DFT results

When P-4m2 Si3Ge(210) [diamond structure (310)] on R-3m RbTmS2(10-14) is calculated with r²SCAN+rVV10 with HSE06 band edges (remark: 4f levels left out), the valence band step from RbTmS2 to Si3Ge is 1.56 eV and the conduction band step from RbTmS2 to Si3Ge is -0.801 eV.